*CH₃CH₂I → *C₂H₅ + *I on C₆H₆*-precovered Mo(110), 1.7 C₆H₆* nm⁻², surface cell area 1.75 nm² | rev-vdW-DF2 (remark: further bonds break past the saddle) | transition-state C–I bond length for the bond being broken 2.67 Å | magnitude of the TS imaginary frequency with the slab atoms held fixed 29 cm^-1 | net atomic Bader charges summed over the adsorbate in the transition state -0.45 e | ZPE correction to the forward barrier -0.07 eV
the reaction CH3I* → CH3* + I* on Mo/Si-terminated tetragonal MoSi2(110) | rev-vdW-DF2 | transition-state C–I bond length for the bond being broken 2.73 Å | magnitude of the TS imaginary frequency with the slab atoms held fixed 305 cm^-1 | net atomic Bader charges summed over the adsorbate in the transition state -0.32 e | ZPE correction to the forward barrier -0.09 eV